Formula & Space group & Case & Functional & Calculated energy band gap [eV] \\
\hline
orthorhombic Y2Ir2Cu & Immm & lattice fixed to that of Y2Ir2Ag & PBEsol & 0.00 \\